| formula | space group | case | functional | remark | result | measured |
|---|---|---|---|---|---|---|
| cubic HfO<sub>3</sub>Pb | Pm-3m, no. 221 | - | PET-MAD-S 1.6 (machine-learned potential) | - | lowest zone-center optical phonon frequency (negative if imaginary) -133.9 1/cm | - |
| cubic BaO<sub>3</sub>Ti | Pm-3m, no. 221 | (001) plane strained biaxially by +2% | PET-OMat-S (machine-learned potential) | - | lowest zone-center optical phonon frequency (negative if imaginary) -319.2 1/cm | - |
| Co<sub>2</sub>FeMn | P4/mmm, no. 123 | - | MACE-MPA-0 (machine-learned potential) | - | lowest zone-center optical phonon frequency (negative if imaginary) 180.9 1/cm | - |
| ordered Mg<sub>0.5</sub>Zn<sub>0.5</sub>WO<sub>4</sub> | P2, no. 3 | - | GGA-PBE | - | lowest zone-center optical phonon frequency (negative if imaginary) 87.35 1/cm; average ε<sub>∞</sub> 4.809; static refractive index n(0) averaged over directions 2.193 | - |
| Cl<sub>6</sub>CuK<sub>2</sub>Sb | Fm-3m, no. 225 | - | SevenNet-l3i5 (machine-learned potential) | - | lowest zone-center optical phonon frequency (negative if imaginary) -54.01 1/cm | - |
| cubic O<sub>3</sub>PbTi | Pm-3m, no. 221 | - | GGA-PBEsol | - | lowest zone-center optical phonon frequency (negative if imaginary) -147.0 1/cm; average ε<sub>∞</sub> 8.634; static refractive index n(0) averaged over directions 2.938; linear birefringence (e-ray index minus o-ray index) 0.000 | O3PbTi (P4mm): electronic permittivity 7 (300 K), refractive index 2.6977 (at 589 nm) |
| ordered MoS<sub>1.5</sub>Se<sub>0.5</sub> | P3m1, no. 156 | +1.5% [1-100] uniaxial strain | MACE-MPA-0+D3(BJ) (machine-learned potential) | - | lowest zone-center optical phonon frequency (negative if imaginary) 22.70 1/cm | - |
| CoFe<sub>2</sub>Ni | P3m1, no. 156 | - | EAM (force field) | - | lowest zone-center optical phonon frequency (negative if imaginary) 76.43 1/cm | - |
| Al<sub>2</sub>BaHfO<sub>6</sub> | P4/mmm, no. 123 | - | GGA-PBE | - | lowest zone-center optical phonon frequency (negative if imaginary) -222.8 1/cm; average ε<sub>∞</sub> 5.149; static refractive index n(0) averaged over directions 2.269; linear birefringence (e-ray index minus o-ray index) -0.170 | - |
| Mo3Ag | P2/m | - | PET-MAD-S 1.6 (machine-learned potential) | - | lowest zone-center optical phonon frequency (negative if imaginary) 98.71 1/cm | - |
| HfMoN<sub>2</sub> | P-3m1, no. 164 | - | PET-OMat-S (machine-learned potential) | - | lowest zone-center optical phonon frequency (negative if imaginary) 134.9 1/cm | - |
| CaMg<sub>7</sub>Si<sub>4</sub> | P-43m, no. 215 | - | PET-OMAD-S+D3(BJ) (machine-learned potential) | - | lowest zone-center optical phonon frequency (negative if imaginary) 142.6 1/cm | - |
| AgLiNbO<sub>6</sub>Ta | R3, no. 146 | - | MACE-MPA-0 (machine-learned potential) | - | lowest zone-center optical phonon frequency (negative if imaginary) 66.96 1/cm | - |
| KNaSe | F-43m | on the lattice of RbNaSe | SCAN | - | lowest zone-center optical phonon frequency (negative if imaginary) 90.45 1/cm | - |
| ZrSnS4 | - | sheet, +2.4% uniaxial strain in its plane, at right angles to a shortest lattice vector, other dimensions held | r²SCAN | - | lowest zone-center optical phonon frequency (negative if imaginary) 42.26 1/cm | - |
| ordered AlP<sub>0.8</sub>As<sub>0.2</sub> | I-4, no. 82 | constrained to the Al<sub>5</sub>P<sub>4</sub>Sb lattice | GFN1-xTB (tight binding) | - | lowest zone-center optical phonon frequency (negative if imaginary) 115.8 1/cm | - |
| As<sub>2</sub>Ga<sub>3</sub>P | Imm2, no. 44 | -2.25% [001] uniaxial strain | r²SCAN | - | lowest zone-center optical phonon frequency (negative if imaginary) 84.09 1/cm | - |
| InScN2 | P4/mmm | on the lattice of YScN2 | PET-MAD-S 1.6 (machine-learned potential) | - | lowest zone-center optical phonon frequency (negative if imaginary) 124.2 1/cm | - |
| ordered Mg<sub>0.25</sub>Cd<sub>0.5</sub>Zn<sub>0.25</sub>S | Pm, no. 6 | - | PET-OMat-S (machine-learned potential) | - | lowest zone-center optical phonon frequency (negative if imaginary) 44.97 1/cm | - |
| zinc blende BP | F-43m, no. 216 | (001) plane strained biaxially by +1.5% | r2SCAN+D3(BJ)-ATM | - | lowest zone-center optical phonon frequency (negative if imaginary) 804.9 1/cm; average ε<sub>∞</sub> 8.760 | unstrained BP (zincblende, F-43m): electronic permittivity 8.6 |
| ordered Mg<sub>0.5</sub>Zn<sub>0.5</sub>O | Pmc2<sub>1</sub>, no. 26 | - | PET-MAD-S 1.6 (machine-learned potential) | - | lowest zone-center optical phonon frequency (negative if imaginary) 98.69 1/cm | - |
| B2 CoGa | Pm-3m | -3% biaxial strain in the (001) plane | GGA-PBEsol | doubtful: differences from other cells or methods may come from unequal k-meshes, smearings or other settings | lowest zone-center optical phonon frequency (negative if imaginary) 242.0 1/cm | - |
| Se | P3<sub>1</sub>21, no. 152 | - | PBE+D3 | - | lowest zone-center optical phonon frequency (negative if imaginary) 117.7 1/cm | - |
| LiNbO3-type MgO<sub>3</sub>Si | - | -2.4% [1-100] uniaxial strain | r²SCAN | - | lowest zone-center optical phonon frequency (negative if imaginary) 289.0 1/cm | - |
| CdZnO2 | R3m | +2% uniaxial strain along [0001] | GGA-PBE | - | lowest zone-center optical phonon frequency (negative if imaginary) 65.14 1/cm | - |
| α-quartz O<sub>2</sub>Si | - | +3% [0001] uniaxial strain | GGA-PBE | - | lowest zone-center optical phonon frequency (negative if imaginary) 106.2 1/cm; average ε<sub>∞</sub> 2.390; static refractive index n(0) averaged over directions 1.546; linear birefringence (e-ray index minus o-ray index) 0.019 | unstrained O2Si (quartz (amethyst), P3121): size of the birefringence 0.009 (single crystal); unstrained O2Si (quartz, P3121): refractive index 1.553 (at 589.3 nm, 293 K); unstrained O2Si (α-quartz, P3121): electronic permittivity 2.4 |
| O<sub>2</sub>PbSn | P4mm, no. 99 | -4.5% (001) biaxial strain, out-of-plane dimension fixed | PBE+D3(BJ) | - | lowest zone-center optical phonon frequency (negative if imaginary) 105.3 1/cm | - |
| 3C-SiC | F-43m | -3% biaxial strain in the (001) plane, other dimensions held | SCAN | - | lowest zone-center optical phonon frequency (negative if imaginary) 838.5 1/cm | - |
| ordered In<sub>0.5</sub>Ga<sub>0.5</sub>P<sub>0.5</sub>As<sub>0.5</sub> | R3m, no. 160 | -0.75% [0001] uniaxial strain | GGA-PBEsol | - | lowest zone-center optical phonon frequency (negative if imaginary) 53.42 1/cm | - |
| ordered PbGe<sub>0.5</sub>Si<sub>2.5</sub> | Cmm2, no. 35 | - | PET-OMat-S (machine-learned potential) | - | lowest zone-center optical phonon frequency (negative if imaginary) 39.23 1/cm | - |
| ordered InTe<sub>0.25</sub>Se<sub>0.25</sub>S<sub>0.5</sub> | Fmm2, no. 42 | - | MACE-MPA-0 (machine-learned potential) | - | lowest zone-center optical phonon frequency (negative if imaginary) -39.57 1/cm | - |
| ordered Si<sub>0.125</sub>Ge<sub>0.875</sub> | Amm2, no. 38 | +2% [010] uniaxial strain | GGA-PBE | - | lowest zone-center optical phonon frequency (negative if imaginary) 60.57 1/cm | - |